Compound & Theory & Remark & Log10 of the desorption rate constant in s⁻¹ (200 °C) & Log10 of the desorption rate constant in s⁻¹ (300 °C) & Log10 of the desorption rate constant in s⁻¹ (400 °C) \\
\hline
Al(CH$_{3}$)$_{2}$Cl adsorbed on the Rh(100) surface & detailed balance with unit sticking on optB88-vdW//rev-vdW-DF2 & the same calculation in rev-vdW-DF2 missed its lab check on binding energies; some starts fell apart, so it may be short-lived & -4.3 & -0.4 & 2.3 \\
CH3NH2 adsorbed on Al-terminated NiAl(100) & detailed balance with unit sticking on rev-vdW-DF2 & this method missed its lab check on binding energies & 1.9 & 4.4 & 6.2 \\
CH$_{3}$N(CH$_{3}$)CH$_{2}$CHCH$_{2}$ on Al-terminated Ni$_{2}$Al$_{3}$(10-11) & detailed balance with unit sticking on optB88-vdW//rev-vdW-DF2 & the same calculation in rev-vdW-DF2 missed its lab check on binding energies & -8.2 & -3.3 & 0.1 \\
Al(C2H5)2Cl adsorbed on Al-terminated D023-ZrAl3(110) & detailed balance with unit sticking on r2SCAN+rVV10//rev-vdW-DF2 & the same calculation in rev-vdW-DF2 missed its lab check on binding energies; some starts fell apart, so it may be short-lived & -0.4 & 2.7 & 4.9 \\